## tetragonal Ru₃AgCu₂ (space group P4/mmm, #123)
GGA-PBEsol results
E_f: 0.50 eV atom⁻¹

## cubic VCu₇ (space group Fm-3m, #225)
HSE06 hybrid DFT results
E_f: 0.06 eV atom⁻¹

## tetragonal Ag₂CdGeSe₄ (space group I-4, #82)
rev-vdW-DF2 results
remark: doubtful: it includes the strain energy of another functional's geometry
E_f: -0.25 eV atom⁻¹

## tetragonal SrZrPd₂ (space group P4/mmm, #123)
PET-OMat-S (machine-learned potential) results
E_f: -0.61 eV atom⁻¹